Computed values

GGA-PBEsol gives rhombohedral perovskite AlLaO3 a unit cell dimension a of 5.353 Å and a cell length c of 13.05 Å. In experiments on it, a = 3.792 Å (pseudocubic perovskite, single crystal, pseudocubic cell).
HSE06@PBE predicts that orthorhombic HILi2O (001) (Pnma) (6.5 Å film) has an electron affinity χ of 1.77 eV.